Simulation summary

Compound; Symmetry; Case; Theory; Remark; Result
Si (elemental silicon); No. 227; Ti_i at the 90° Shockley partial, Burgers vector 1/6⟨112⟩, line along ⟨110⟩, glide plane (111), core structure: glide set, with the double-period reconstruction, one defect per 15.4 Å of line; HSE06 on r²SCAN geometries; the same calculation in r2SCAN missed its lab check; "E_b to the dislocation (E_b > 0 attractive), E_F − E_VBM = 0.09 eV 0.44 eV; E_b to the dislocation (E_b > 0 attractive), E_F − E_VBM = 0.97 eV 0.44 eV"
gas-phase ion-pair formation e⁻ + Ni(OH)(acac) → Ni(acac)⁺ + OH⁻ + e⁻; -; acac: acetylacetonato; PBE0-D3(BJ)//ωB97X-D3(BJ); not checked against measurements; reaction threshold energy from thermochemistry at 0 K 9.08 eV
non-crystalline In–Ga–Zn oxide with [In]:[Ga]:[Zn] = 2:1:2; -; "Zn atom (bonded to 3 O; to 4 O without the defect; 1.64 Å from the defect) at an O vacancy (charge 0; the missing O was bonded to 1 In, 1 Ga and 1 Zn; nearest metals Ga at 1.6 Å, Zn at 1.6 Å, In at 2.0 Å, In at 3.5 Å and Ga at 3.6 Å)"; LAK on r²SCAN geometries; "such values missed their lab check; a learned potential made the glass"; zinc-67 quadrupolar coupling C_Q -15.9 MHz
reduced-density amorphous InGaZnO4 (ρ = 5.53 g cm⁻³); -; O atom (neighbours Ga at 1.90 Å (which has 4 O), Zn at 2.03 Å (4 O), Zn at 2.05 Å (4 O), Zn at 2.08 Å (4 O)), defect-free, quenched sample 3, 1 eV broadening, energy scale calibrated to ZnO's measured peak; r²SCAN with half a core hole; "not checked against measurements; a learned potential made the glass"; "O K-edge absorption cross section at the 1st of 3 peaks 1.24 Mb; O K-edge absorption cross section at the 2nd of 3 peaks 0.92 Mb; peak absorption cross section σ_peak at the oxygen K edge (3rd peak out of 3) 0.47 Mb"
interstitial oxygen in an amorphous HfO2 stack between TiN(001) electrodes; -; 1.9 Å from the electrode's outer plane at interface 2, 8.6×10¹³ per cm²; LAK; "one site in one model; the defect moves or rebonds away from this site"; "electron transfer to the electrode from the defect (QTAIM/Bader), number of electrons -0.86; Q_Bader(O) -1.32 e"
hydrogen at an interstitial site near the interface of nitrided SiO2 with the polar basal faces of 4H-SiC; -; 1.2 Å into the amorphous SiO2 from interface 2, the C face, (000-1), of 4H-SiC against nitrided SiO2, bonded to 1 N at charge +1, bonded to 1 O at charge -1, Fermi level at the VBM of 4H-SiC, against H2 molecules; HISS; "one site in one model; the H stays a proton, with its electrons on the stack's own atoms; not checked against measurements"; "formation energy of the 0 charge state 0.70 eV; formation energy of the -1 charge state 2.98 eV"
the transition state of the gas-phase protolysis ZrCl4 + N2H4 → Zr(NH2NH)Cl3 + HCl; -; singlet path; ωB97X-D3(BJ); -; "breaking Zr–Cl bond length 3.03 angstrom; MBO(Zr–Cl) for the breaking bond 0.24; breaking H–N bond length 2.26 angstrom; MBO(H–N) for the breaking bond 0.02; bond-forming Zr···N distance 2.05 angstrom; Mayer bond order of the incipient Zr···N bond 1.26"
Mo; Im-3m; Mo vacancy at the 1/2⟨111⟩ screw dislocation, Burgers vector 1/2⟨111⟩, line along ⟨111⟩, one defect per 8.1 Å of line; r²SCAN on PBEsol geometries; this method missed its lab check in other metals; E_b to the dislocation, positive if attractive 1.01 eV
low quartz (silicon(IV) oxide); -; hydrogen–tin complex (H_i–Sn_Si), charge 0, spin 1/2, about C1 symmetry, nucleus: Sn with 3 O at 1.94 to 2.01 Å, part of the defect and with the most spin; r²SCAN on HSE06 geometries; -; Voronoi atomic spin population ρ 0.481 electrons
gaseous Ru(C2H4); -; name: (ethylene)ruthenium; ωB97M-V//ωB97X-D3(BJ); not checked against measurements; "vertical IP 6.94 eV; adiabatic ionization energy 6.72 eV"
bulk MgCl2; R-3m; etch reaction MgCl2(s) + CO(g) → MgCl2(CO)(g); ωB97M-V//r²SCAN+rVV10; only r2SCAN+rVV10 has a lab check's verdict; overall energy of reaction per atom etched 2.31 eV
RuAl(110)/Si/RuAl(110) sandwich (CsCl-type RuAl, 7.9 Si atoms per nm²); -; listed from the bottom up, close-packed rows parallel; r2SCAN meta-GGA; "this method missed its lab check; an idealized interface; the parted faces rebuild; it has moments that may be an artifact"; W_sep (weakest cleavage plane) 4.16 J/m2
oxygen loss from adsorbed MoO2 (MoO2* → MoO* + O*) on the Mo/Si-terminated (110) slab of tetragonal MoSi2; -; -; RPBE//rev-vdW-DF2; -; transition-state energy relative to the adsorbed reactant 1.43 eV
SrTiO3 perovskite (1 Ti_Sr + 1 Sr vacancy per 4 f.u.); -; lowest arrangement found, stress-free, space group P1, pseudocubic axes a ≤ b ≤ c; DFT-LDA; the same calculation in PBEsol on the r2SCAN+rVV10 structure missed its lab check; "clamped-ion permittivity ε_∞,a 5.70; b-axis optical permittivity 5.59; high-frequency dielectric constant along c 5.23"
non-crystalline In–Ga–Zn oxide with [In]:[Ga]:[Zn] = 1:3:2; -; "O atom (of a hydroxyl; neighbours Zn at 2.00 Å (which has 4 O), Zn at 2.06 Å (4 O), In at 2.26 Å (5 O); H at 1.000 Å; 1.0 Å from the defect) at interstitial H (charge +1; as a hydroxyl; nearest metals Zn at 2.5 Å, In at 2.5 Å, Ga at 2.5 Å, Zn at 2.6 Å and In at 2.7 Å)"; r²SCAN ΔSCF; "a learned potential made the glass; without the cell's charged background, about 0.2 eV higher per unit of positive charge"; oxygen 1s core-level binding energy minus its mean value in the film without defects 1.13 eV
dissociation of SiF3Cl⁻ into SiF2Cl and F⁻ in the gas phase; -; -; ωB97M-V//ωB97X-D3(BJ); not checked against measurements; dissociation energy (T = 0 K) 3.66 eV